Simulation summary

1. NbP<sub>4</sub>O<sub>12</sub> (space group C2/c, no. 15): DFT-r2SCAN mean local plus induced spin moment per Nb atom 1 Bohr magnetons
2. NH<sub>4</sub>VBr<sub>3</sub> (space group P6<sub>3</sub>, no. 173): DFT-r2SCAN mean local plus induced spin moment per V atom 2.9 Bohr magnetons
3. Ge<sub>3</sub>MoF<sub>9</sub> (space group Cc, no. 9): r2SCAN+U mean local plus induced spin moment per Mo atom 3 Bohr magnetons
4. copper iron chromium oxide CuFeCrO<sub>4</sub> (space group P4<sub>1</sub>22, no. 91): DFT-r2SCAN mean local plus induced spin moment per Fe atom 4.42 Bohr magnetons, mean local plus induced spin moment per Cr atom 2.26 Bohr magnetons
5. ZnCo2Cl6 (space group C2/c): r2SCAN+U+rVV10 mean local plus induced spin moment per Co atom 3 Bohr magnetons
6. TaVC2 (space group R-3m): DFT-r2SCAN (remark: With all its spins parallel, the crystal lies 11 meV per spin above this order in r2SCAN, which is far less than in the model. So its spins don't follow the model, and none of these values can be relied on) mean local plus induced spin moment per V atom 0.57 Bohr magnetons
7. MgRhAsO6 (space group P-31c): DFT-r2SCAN mean local plus induced spin moment per Rh atom 2 Bohr magnetons
8. strontium cobalt chloride SrCoCl<sub>4</sub> (space group I4<sub>1</sub>/a, no. 88): r2SCAN+U+rVV10 mean local plus induced spin moment per Co atom 3 Bohr magnetons
9. gadolinium diiodide (space group P6<sub>3</sub>/mmc, no. 194): r2SCAN+rVV10 mean local plus induced spin moment per Gd atom 8 Bohr magnetons
10. K3Cu2Br2Cl5 (space group I4/mmm): DFT-r2SCAN mean local plus induced spin moment per Cu atom 0.55 Bohr magnetons
11. rubidium manganese chromium sulfide Rb<sub>2</sub>MnCrS<sub>4</sub> (space group Fddd, no. 70): DFT-r2SCAN mean local plus induced spin moment per Mn atom 4.55 Bohr magnetons, mean local plus induced spin moment per Cr atom 1.57 Bohr magnetons
12. Tl4VCl7 (space group C2/m): r2SCAN+U+rVV10 mean local plus induced spin moment per V atom 2 Bohr magnetons
13. TiFeP (space group P-62m): DFT-r2SCAN mean local plus induced spin moment per Fe atom 1.7 Bohr magnetons
14. V-W-Fe compound V<sub>4</sub>WFe (space group P4/mmm, no. 123): DFT-r2SCAN mean local plus induced spin moment per Fe atom 1.95 Bohr magnetons
15. Na4RuN3 (space group Cc): DFT-r2SCAN mean local plus induced spin moment per Ru atom 1 Bohr magnetons
16. calcium iron rhodium carbide CaFeRhC<sub>2</sub> (space group I-4m2, no. 119): DFT-r2SCAN mean local plus induced spin moment per Fe atom 0.95 Bohr magnetons